DFT results

SnGe3S2Se2 (R3m), neutral Sn-on-Ge antisite (site 2 of 3), 32-atom cell by hybrid DFT (HSE06) => theoretical ε(lowest unoccupied) − ε(highest occupied) 0.157 eV
Nb5B2P (I4/mcm) by hybrid DFT (HSE06) => D(E) averaged from about 0.4 eV below to about 0.4 eV above E_F 0.203 states/eV per atom, Voigt–Reuss–Hill shear modulus 181.8 GPa, aggregate Young's modulus Y (VRH) 439.7 GPa, second-order elastic constant C11 508.1 GPa, second-order elastic constant C12 119.6 GPa, second-order elastic constant C13 139.4 GPa